Calculated properties

compound  case  functional  remark  result
the gas-phase dissociative electron attachment e⁻ + PhNMe2 → C7H8N⁻ (SMILES C[N]c1ccccc1) + CH3  parent molecule: N,N-dimethylaniline  PBE0-D3(BJ)//ωB97X-D3(BJ)  not checked against measurements  thermochemical threshold energy at 0 K 1.43 eV
amorphous oxide of In and Zn in the atomic ratio 2:1  In atom (with a share of the trapped electrons; neighbours O at 2.08, 2.13 and 2.13 Å; nearest metal In at 2.71 Å; 3.49 Å from the defect) at interstitial H (charge -1; as a hydroxyl; nearest metals Zn at 2.2 Å, In at 2.6 Å, Zn at 2.9 Å, In at 3.1 Å and In at 3.1 Å)  DFT-r2SCAN  such values missed their lab check, which had only other elements; a learned potential made the glass; the structure isn't a minimum in HSE06; it may ionize in a larger cell; metals trap two of the electrons, and in HSE06 such forms are almost never as stable as charge +1; includes a lasting rearrangement of the glass  quadrupole coupling C_Q of ¹¹⁵In 129 MHz; field-gradient asymmetry η 0.79
(10-10)-plane 180° domain wall of wz-BN  zigzag domain wall with the IDB* atomic structure  HSE06 on r2SCAN+rVV10 geometries  not checked against measurements  wall energy 827.6 mJ/m²
SiCl2CH3* → CH3* + SiCl2* step on ruthenium/silicon-terminated CsCl-type RuSi(110)  -  rev-vdW-DF2  this method missed its lab check  activation barrier from the adsorbed reactant 1.13 eV
Al(iPr-amd)I2* → AlI2* + iPr-amd* on Al/Co-terminated CoAl(110)  iPr-amd: N,N'-diisopropylacetamidinate  harmonic transition-state theory on RPBE//rev-vdW-DF2  only an estimate, as no saddle converged; further bonds break past the saddle  log10 of the reaction probability per collision from the gas (300 °C) -29.9
Cl occupying the oxygen site in amorphous 1:3:6 In-Ga-Zn oxide  O position, pre-defect bond distances (Å): 1.85 (Ga), 1.96 (Zn), 2.05 (Zn), 2.63 (In), EC − EF = 0, ref. ½Cl2 and ½O2  DFT-r2SCAN  a learned potential made the glass; not checked against measurements; one site in one model  formation energy (charge +1) 1.58 eV
initially bare α-quartz SiO2(0001), closed by siloxane bridges, after replacing 2.8 O per nm² by 2 F each  1.44 nm² cell  RPBE//r2SCAN+rVV10  a rebuilt layer, which a real surface needn't reach  shift of the vacuum level from the unmodified surface (against the potential deep in the slab) 0.38 eV
Sn-alloyed SrTiO3 perovskite with 7 Sn on the Ti sublattice per 8 formula units  one stress-free SQS supercell, P-1 symmetry, apc ≤ bpc ≤ cpc  DFT-PBEsol  not checked against measurements  lattice constant a 4.020 Å; lattice constant b 4.025 Å; lattice constant c 4.028 Å; volume per formula unit 65.17 Å³; mean bond angle at the anions that join octahedra 157.6 degrees; largest deviation of a cell angle from 90° 0.1 degrees
hydroxylated monoclinic HfO2(-111), with 2.3 terminal OH, 2.3 bridging OH and 2.3 H2O per nm²  etch step *Hf + *OH + HF(g) + NH3(g) → *Hf-F + H2O(g) + NH3(g) (HF turning OH into H2O, with NH3 as the proton's relay), 1.31 nm² cell  HSE06-D3(BJ)//r2SCAN+rVV10  not checked against measurements  co-adsorption energy of both molecules before reaction (negative if bound) -2.08 eV; reaction energy (from the separated reactants to the separated products) -0.24 eV; reaction energy (from the separated reactants to the separated products, at the best site found) -0.45 eV
monoclinic gallium oxide  Te_O defect, on O bonded to 3 Ga at 1.91 Å on average, magnetization 1 μB per cell at charge +1 and 0 μB per cell at charge 0  DD-r2SCAN + one-dimensional multiphonon theory with HSE06 coupling  one charge is never the lowest (negative U); the host also self-traps holes; from an extrapolated curve; such values missed their lab check badly, and real capture can be far faster  direct multiphonon capture cross-section at 300 K (hole capture at charge 0) 2.5e-23 cm²
gaseous AsN  name: arsenic mononitride  CCSD(T)//ωB97X-D3(BJ)  not checked against measurements  vertical electron affinity 0.14 eV; adiabatic electron affinity 0.33 eV; anion vertical detachment energy 0.32 eV
amorphous Al2O3 with 7.2 OH per nm²  reaction ethanedithiol → C2H5S2* + H* (by S-H scission; ethanedithiol = 1,2-ethanedithiol), 1.11 nm² cell, gas at 10 Pa  transition-state theory on rev-vdW-DF2//r2SCAN+rVV10  this method missed its lab check on sticking probabilities; one patch of a glass that a learned potential made; the product can fall back, so it assumes a further step that takes 1 s; the slab has a lower form; with estimated vibrations  log10 of the net rate per site in s⁻¹, ignoring competing reactions (150 °C) -6.7; log10 of the net rate per site in s⁻¹, ignoring competing reactions (250 °C) -8.4; log10 of the net rate per site in s⁻¹, ignoring competing reactions (350 °C) -9.6; log10 of the net rate per site in s⁻¹, ignoring competing reactions (450 °C) -10.4
gas-phase reaction Ta(OMe)5 + H2S → Ta(OMe)4(SH) + MeOH  -  PBE0-D3(BJ)  not checked against measurements; the saddle lies below the separated products; the barrier from the reactants' complex may be much higher  activation enthalpy at 298 K (one step, from separated reactants) -4.2 kJ/mol; activation entropy at 298 K and 1 bar (one step, from separated reactants) -162 J/(mol K)
H-transfer step from adsorbed CHCHCH to the Rh(211) surface, CHCHCH* → CHCHC* + H*  -  r2SCAN+rVV10//rev-vdW-DF2  the same calculation in rev-vdW-DF2 missed its lab check; the slab's lower magnetic state isn't used  activation barrier from the adsorbed reactant 0.19 eV
AlH2Cl adsorbed on W(110)  -  detailed balance with unit sticking on optB88-vdW//rev-vdW-DF2  the same calculation in rev-vdW-DF2 missed its lab check on binding energies; some starts fell apart, so it may be short-lived  log10 of the desorption rate constant in s⁻¹ (200 °C) -17.3; log10 of the desorption rate constant in s⁻¹ (300 °C) -11.4; log10 of the desorption rate constant in s⁻¹ (400 °C) -7.3
Pd interstitial within a freestanding 2H-MoS2 monolayer  -  r2SCAN+rVV10  the same atoms are lower as another defect; such values missed their lab check  transition level above valence band (+2/+1) -0.34 eV; transition level below conduction band (+2/+1) 2.10 eV; transition level relative to the vacuum level (+2/+1) -6.50 eV; transition level above valence band (+1/0) 0.61 eV; transition level below conduction band (+1/0) 1.15 eV; transition level relative to the vacuum level (+1/0) -5.55 eV